Q: What does hybrid DFT (HSE06) give for the Sc-Ca pair (Sc(Ga)–Ca(Ga)) in wurtzite GaN (charge +1, spin 1, about Cs symmetry, nucleus: Ga with 4 N at 1.92 to 1.96 Å, 1.96 Å from the atom with the most spin, mean of 2 alike) (remark: the isotropic part lacks core polarization)?
A: The Fermi contact term for ⁶⁹Ga is -49.9 MHz and the anisotropic part (A∥ − a_iso)/2 of the ⁶⁹Ga hyperfine interaction is 0.89 MHz.